{"compound": "CuAu-ordered GaAlN₂", "method": "harmonic phonons in HSE06 (as a correction to r2SCAN's)", "zero-point vibrational energy calculated with HSE06 [meV atom⁻¹]": 89.2, "highest HSE06 phonon frequency [cm^-1]": 837}
{"compound": "tetragonal copper(II) chromite", "space_group": "#141", "method": "HSE06, harmonic", "zero-point vibrational energy calculated with HSE06 [meV atom⁻¹]": 74.4, "wavenumber of the softest cell-doubling phonon with the HSE06 hybrid functional (negative when imaginary) [cm^-1]": 66, "highest HSE06 phonon frequency [cm^-1]": 697, "HSE06 rms displacement of O along one axis at 0 K [Å]": 0.0492, "⟨F⟩_O (HSE06) [N/m]": 243, "HSE06 rms displacement of O along one axis at 298 K [Å]": 0.065}
{"compound": "Cu₂ZnGeTe₃S", "space_group": "#8", "method": "HSE06, harmonic", "zero-point vibrational energy calculated with HSE06 [meV atom⁻¹]": 27.1, "wavenumber of the softest cell-doubling phonon with the HSE06 hybrid functional (negative when imaginary) [cm^-1]": 40, "highest HSE06 phonon frequency [cm^-1]": 334, "⟨F⟩_Te (HSE06) [N/m]": 126, "tellurium phonon band centre (HSE06 hybrid functional) [cm^-1]": 117}